First-principles data

HSE06 band edges on the r2SCAN+rVV10 line-up predicts that an orthorhombic (Pca2_1) Hf0.5Zr0.5O2(001) ferroelectric capacitor with Au(110) electrodes at zero bias (8-cation-layer film, cation-ordered, fcc Au electrodes strained to the film's lattice, monodomain, sharp interfaces, polarization referenced to the cubic fluorite phase) (remark: this method missed its lab check; the electrode is strained by up to 6.0%; an electrode reconstructed) has an electron barrier (interface that the polarization points away from) of 3.43 eV, an electron barrier (interface that the polarization points toward) of 3.52 eV, a hole barrier (interface that the polarization points away from) of 2.40 eV and a hole barrier (interface that the polarization points toward) of 2.31 eV.